crystal & symmetry & system & method & calculated lowest direct bandgap [eV] \\
\hline
CaCd2Al2Se6 & P1 & - & DD-r2SCANH & 3.320 \\
Cd$_{2}$Zn$_{3}$S$_{3}$Se$_{2}$ & #44 & +3% biaxial strain in the (010) plane, other dimensions held & DFT-r2SCAN & 1.435 \\
MgMoN2 & P63/mmc & -0.8% uniaxial strain along [11-20] & DD-r2SCANH & 2.226 \\
Mg2Zn3S2Se3 & R3m & - & DFT-HSE06 & 2.757 \\